First-principles data

Q: What does r2SCAN ΔSCF on r2SCAN+rVV10 geometries give for a surface Zn atom (bonded to 4 O, and to F of the adsorbate; 1.1 Å below the adsorbate-free surface's top heavy atom) beside reacted ClF3 (split into ClF2 (on O and Zn) and F (on Zn)) on hydroxylated wurtzite ZnO(0001), with 5.6 bridging OH per nm² (coverage 0.92 per nm²) (remark: its lab check passed, but had no case like this; the slab has an unscreened polarization field; other products may be lower)?
A: The final-state component of the Zn 2p3/2 CLS (referenced to the substrate line) is 0.38 eV.